DFT results

α-Al2O3(0001) after hydroxylation, with 5.1 OH/nm² in terminal and 5.1 OH/nm² in bridging positions, Cl atom (bonded to Al of the surface; accepting an H bond from O) of reacted SiH2Cl2 (split into ClH3OSi (with OH from the slab, with no bond to the surface) and Cl (on Al)), areal coverage of 0.73 per square nanometer by r²SCAN ΔSCF on r²SCAN+rVV10 geometries (remark: not checked against measurements; other products may be lower) → Cl 2p3/2 core-electron binding energy shift (ΔCEBE) relative to Cl bound to Si in an isolated SiH2Cl2 molecule -1.87 eV, initial-state term of ΔEB(Cl 2p3/2) relative to Cl attached to Si in SiH2Cl2 gas -0.76 eV, core-hole screening part of the Cl 2p3/2 CLS relative to Cl bonded to Si in an isolated SiH2Cl2 molecule -1.11 eV
Ru(0001) fully covered with fcc-site H, O atom (in a molecule with no bond to the surface; bonded to C and Hf; O-C 1.39 Å, O-Hf 1.90 Å) of intact adsorbed Hf(OMe)4, areal coverage of 0.99 per square nanometer by RPBE ΔSCF on r²SCAN+rVV10 geometries (remark: not checked against measurements; the hole is probably overscreened in this small cell) → core-level O 1s binding-energy shift (relative to O bonded to C and Hf in gaseous Hf(OMe)4, after adding the adsorbate-free surface's work function) 0.33 eV